[rev-vdW-DF2] single Mo_Rh defect on a site 4.5 Å under the stepped (211) surface of Rh (remark: this method missed its lab check on pure metals): Mo_Rh defect formation energy with chemical potentials from solid Mo and solid Rh = -0.85 eV
[PBEsol on r²SCAN geometries] Ir on Cu's site in amorphous Cu50Ta50, mean over sites (remark: not checked against measurements; a learned potential made the glass; only 2 sites gave a value): substitution energy with bulk Ir and bulk Cu as reference states = -1.18 eV
[rev-vdW-DF2] Mo(100) slab with a single Cl-for-Mo substitution at 3.0 Å depth (remark: this method missed its lab check on pure metals): Cl_Mo defect formation energy with chemical potentials fixed by gas-phase HCl minus ½ H2 for Cl and the elemental solid for Mo = 3.23 eV, solute segregation energy (zero at the corresponding site 4.6 Å deep, negative where this site is more stable) = -0.72 eV
[RPBE on rescaled rev-vdW-DF2 geometries] Si-terminated TaSi2(10-12) slab with one As atom substituted for Si in its uppermost atomic plane (remark: the same calculation in rev-vdW-DF2 missed its lab check on pure metals): substitution energy E_sub with AsH3 gas minus 3/2 H2 as the As reservoir and solid Si as the Si reservoir = -1.08 eV, solute segregation energy (zero at the corresponding site 4.2 Å deep, negative where this site is more stable) = -1.28 eV
[BEEF-vdW on rescaled rev-vdW-DF2 geometries] Zn substituting for one Nb atom at a depth of 1.2 Å in Si-terminated NbSi2(10-12) (remark: the same calculation in rev-vdW-DF2 missed its lab check on pure metals): Zn_Nb defect formation energy with chemical potentials from solid Zn and solid Nb = 1.78 eV, solute segregation energy (zero at the corresponding site 4.1 Å deep, negative where this site is more stable) = -1.91 eV
[BEEF-vdW on rescaled rev-vdW-DF2 geometries] P in place of one Si atom in the top plane of the Mo/Si-terminated tetragonal MoSi2(110) surface (remark: the same calculation in rev-vdW-DF2 missed its lab check on pure metals): substitution energy E_sub with PH3 gas minus 3/2 H2 as the P reservoir and solid Si as the Si reservoir = -0.28 eV, solute segregation energy (zero at the corresponding site 4.5 Å deep, negative where this site is more stable) = -0.30 eV
[rev-vdW-DF2] Sb in place of one Si atom in the top plane of the Si-terminated Mo3Si(110) surface (remark: this method missed its lab check on pure metals): substitution energy E_sub with SbH3 gas minus 3/2 H2 as the Sb reservoir and solid Si as the Si reservoir = -1.96 eV, solute segregation energy (zero at the corresponding site 3.2 Å deep, negative where this site is more stable) = -2.34 eV
[BEEF-vdW on rescaled rev-vdW-DF2 geometries] substitutional O on one Si site 6.1 Å below the Si-terminated CoSi2(111) surface, O relaxes off the site (remark: the same calculation in rev-vdW-DF2 missed its lab check on pure metals; the thin clean slab is slightly more stable with its upper planes slid; in this small cell a structure with slid planes lies lower): E_sub (O from H2O(g) − H2(g), Si to Si(s)) = 2.79 eV
[r²SCAN+rVV10 on rescaled rev-vdW-DF2 geometries] substitutional Ag on one Si site 1.4 Å below the Si-terminated NiSi2(111) surface (remark: the same calculation in rev-vdW-DF2 missed its lab check on pure metals): Ag_Si defect formation energy with chemical potentials from solid Ag and solid Si = 1.33 eV, solute segregation energy (zero at the corresponding site 4.6 Å deep, negative where this site is more stable) = 0.63 eV
[r²SCAN+rVV10 on rescaled rev-vdW-DF2 geometries] Br_Si in NiSi(010) (Ni/Si-terminated, site depth 5.0 Å), axes b < a < c (remark: the same calculation in rev-vdW-DF2 missed its lab check on pure metals): Br_Si defect formation energy with chemical potentials fixed by gas-phase HBr minus ½ H2 for Br and the elemental solid for Si = 3.50 eV
[RPBE on rescaled rev-vdW-DF2 geometries] Nb(110) slab with a single O-for-Nb substitution at 2.2 Å depth, O relaxes off the site (remark: the same calculation in rev-vdW-DF2 missed its lab check on pure metals; metastable, as a structure with a displaced host atom lies lower): E_sub (O from H2O(g) − H2(g), Nb to Nb(s)) = 1.03 eV, solute segregation energy (zero at the corresponding site 4.6 Å deep, negative where this site is more stable) = 0.29 eV
[RPBE on rescaled rev-vdW-DF2 geometries] NiAl(110) slab with one O atom substituted at the Al site 2.1 Å below its Al/Ni-terminated surface, O relaxes off the site (remark: the same calculation in rev-vdW-DF2 missed its lab check on pure metals; metastable, as the impurity lies over 1 eV lower away from the site): E_sub (O from H2O(g) − H2(g), Al to Al(s)) = 3.71 eV, solute segregation energy (zero at the corresponding site 4.2 Å deep, negative where this site is more stable) = -0.11 eV